Simulation summary

Q: What does DFT (r2SCAN) give for fluorine in an interstitial position in baddeleyite-type hafnium(IV) oxide (charge state -1)?
A: The Q_O (Bader, single atom at r = 2.6 Å from the defect centre) is -1.29 e, the Q_O (Bader, single atom at r = 2.8 Å from the defect centre) is -1.35 e, the Q_Hf (Bader, single atom at r = 3.0 Å from the defect centre) is 2.65 e, the average Bader charge of 2 O atoms 3.1 Å from the defect center is -1.35 e, the Q_Hf (Bader, single atom at r = 3.1 Å from the defect centre) is 2.65 e and the Q_Hf (Bader, single atom at r = 3.3 Å from the defect centre) is 2.63 e.

Q: What does ωB97M-V/C-PCM//B3LYP-D4 with no outer waters give for the aqueous equilibrium [Ni(H2O)6]²⁺ + CH5N ⇌ [Ni(CH5N)(H2O)5]²⁺ + H2O (ligand, in any protonation state: methylamine) (remark: the same calculation in ωB97M-V/SMD missed its lab check)?
A: The common logarithm of the equilibrium binding constant at 25 °C is 6.1.